First-principles data

crystal; symmetry; system; theory; remark; formation energy [eV]
Sc2Pt9Zn; P4/mmm; neutral Pt vacancy (site 1 of 4), 24-atom cell, from the pure elements; MACE-MPA-0 (machine-learned potential); -; 1.5
ScZr3N; Pm-3m; V_Zr^{0} center, 35 atoms per supercell, pure elements as reference; r2SCAN+rVV10+SOC; doubtful: it includes the strain energy of another functional's geometry; 3.4
CsNa2Bi; Pmmn; V_Cs^{0} center, 32 atoms per supercell, pure elements as reference; r2SCAN; -; 1.9
KNa2ScI6; R3; V_I^{0} center (site 1 of 2), 30 atoms per supercell, pure elements as reference; SevenNet-0 (machine-learned potential); -; 1.8
ordered Si0.5Ge0.5; R3; Ge_Si^{0} center (next to 2 Ge and 2 Si), Ge-rich case, periodic cell with 32 atoms; r2SCAN+rVV10; -; 0.3
magnesium telluride (MgTe); R-3m; He_i^{0} center, Mg-rich case, periodic cell with 28 atoms; vdW-DF3-opt2; doubtful: it includes the strain energy of another functional's geometry; 0.3
cesium copper tribromide (CsCuBr3); I4/mmm; V_Cu^{0} center (4-fold site), 30 atoms per supercell, pure elements as reference; r2SCAN; -; 1.7
InGa6P5As2; R3m; neutral Ga vacancy (site 1 of 6), 42-atom cell, from the pure elements; PET-OMat-S (machine-learned potential); -; 4.1
Ba2Pd3AgIn4; C222; neutral Pd vacancy (4-fold site), 30-atom cell, from the pure elements; SevenNet-l3i5 (machine-learned potential); doubtful: it relaxed to a cell whose proportions differ from the given one's by over 8%; 1.0
Ca2TiRh4As3; P-4m2; neutral Rh-on-As antisite (5-fold site), 30-atom cell, from the pure elements; PBEsol; -; 2.6
Zn8SeTe7; Cm; neutral Te vacancy (site 2 of 5), 32-atom cell, from the pure elements; PBEsol; -; 3.0
CsGeBrI2; P1; neutral Ge vacancy, 30-atom cell, from the pure elements; N12; doubtful: it includes the strain energy of another functional's geometry; 0.9
Nb5C2; P-1; V_Nb^{0} center (site 1 of 3), C-rich case, periodic cell with 28 atoms; PBEsol; -; 3.6
TaW2Mo; Fm-3m; neutral Mo vacancy, 32-atom cell, from the pure elements; r2SCAN; -; 5.3
1T-hafnium ditelluride; P-3m1; V_Te^{0} center, Hf-rich case, periodic cell with 27 atoms; rev-vdW-DF2; -; 1.7
Hf2Zr2C3; P-1; neutral Zr-on-Hf antisite, 28-atom cell, from the pure elements; LDA; doubtful: it includes the strain energy of another functional's geometry; 0.1
GeSi3C; Cm; V_Ge^{0} center (next to 3 C and 1 Si), 40 atoms per supercell, pure elements as reference; SevenNet-0 (machine-learned potential); -; 2.7
Rb2PdP2; Cmcm; P_i^{0} center, 30 atoms per supercell, pure elements as reference; r2SCAN; -; 0.4
ordered InP0.125As0.875; Pm; P_As^{0} center (site 2 of 7), 32 atoms per supercell, pure elements as reference; TPSS; doubtful: it includes the strain energy of another functional's geometry; 0.0
CdZn5O6; Cm; V_Zn^{0} center (site 2 of 5), 24 atoms per supercell, pure elements as reference; PBEsol+D3(BJ); doubtful: it includes the strain energy of another functional's geometry; 5.9
MgLaGa2Al; I-4m2; Mg_Ga^{0} center, 25 atoms per supercell, pure elements as reference; PBEsol; -; 1.1
SnGe3; R-3m; neutral Ge-on-Sn antisite, 32-atom cell, Ge-rich; PBEsol; -; 0.1
Zr8Ga4CN3; P-3m1; V_N^{0} center (site 2 of 2), 48 atoms per supercell, pure elements as reference; PBEsol; -; 4.8
ScPdIn5; P4/mmm; neutral O interstitial, 28-atom cell, from the pure elements; HSE06; doubtful: it includes the strain energy of another functional's geometry; -2.0
Sc8N5; R-3m; V_Sc^{0} center (site 3 of 4), Sc-rich case, periodic cell with 52 atoms; PBEsol; -; 5.7
Sc6O5; C2/m; V_O^{0} center (site 2 of 3), O-rich case, periodic cell with 33 atoms; r2SCAN+rVV10; -; 6.5
ordered In0.125Ga0.625Al0.25Sb; P1; V_Sb^{0} center (site 2 of 8), 32 atoms per supercell, pure elements as reference; r2SCAN+D3(BJ)-ATM; doubtful: it includes the strain energy of another functional's geometry; 2.8
Sn2In3AuS8; R3m; V_Sn^{0} center (4-fold site), 28 atoms per supercell, pure elements as reference; r2SCAN+D3(BJ); -; 0.7
NaY2AgSe4; P2/m; Ag_Se^{0} center (next to 1 Ag, 2 Na and 3 Y), 32 atoms per supercell, pure elements as reference; LDA; doubtful: it includes the strain energy of another functional's geometry; 4.1
Ba2Pd4InSn3; P-4m2; In_Pd^{0} center (site 3 of 3), 30 atoms per supercell, pure elements as reference; HSE06; doubtful: it includes the strain energy of another functional's geometry; 0.9
La2Pt4ZnGa3; P-4m2; neutral Pt-on-Ga antisite (5-fold site), 30-atom cell, from the pure elements; PBEsol; -; 0.5
ordered In0.125Al0.875N; Cm; In_i^{0} center, 32 atoms per supercell, pure elements as reference; r2SCAN; -; 11.9